At the DFT (PBEsol) level, sodium carbide (Immm) shows an energy difference ΔE with respect to the I41/acd phase of -0.130 meV atom⁻¹.